First-principles data

formula & system & functional & remark & result \\
\hline
clean Cu(111) & reaction Ru(EtCp)2 → Ru(EtCp)* + EtCp* (Ru(EtCp)2 = bis(ethylcyclopentadienyl)ruthenium) at a full inhibitor layer of octylphosphonic acid (bound by OctPO3H2 → PC8H18O3* + ½ H2; 5.4 per nm²), less one molecule per cell,, 1.48 nm² cell & rev-vdW-DF2//r2SCAN+rVV10 & not checked against measurements; a surface atom is drawn up, over an unknown barrier; an inhibitor lifts off the surface, over an unknown barrier; from a constrained structure, not a true saddle; includes a rearrangement of the surface; the inhibitors move aside, over an unknown barrier; the reference layer relaxed to a lower form & transition-state level, with the zero of energy at the separated reactants 4.34 eV; ΔE‡ (from the adsorbed state) 4.76 eV \\
amorphous HfO2 with 6.7 OH per nm² & reaction O-H* + HfCp(NMe2)3 → O-Hf(C5H5)(NMe2)2* + HNMe2 (HfCp(NMe2)3 = (cyclopentadienyl)tris(dimethylamido)hafnium) at a full inhibitor layer of 1-octanethiol (bound by OctSH + OH* → C8H17S* + H2O; 4.2 per nm²), less one molecule per cell,, 1.19 nm² cell, gas at 10 Pa & transition-state theory on rev-vdW-DF2//r2SCAN+rVV10 & not checked against measurements; a spectator ligand has slipped on or left its metal; a surface atom is drawn up, over an unknown barrier; from a constrained structure, not a true saddle; one patch of a glass that a learned potential made; the separated products may be too high; the top may be a constrained point on the way into the layer; with estimated vibrations & log10 of net reaction events per site per second at 150 °C, disregarding competing reactions -26.0; log10 of net reaction events per site per second at 250 °C, disregarding competing reactions -22.4; log10 of net reaction events per site per second at 350 °C, disregarding competing reactions -19.9 \\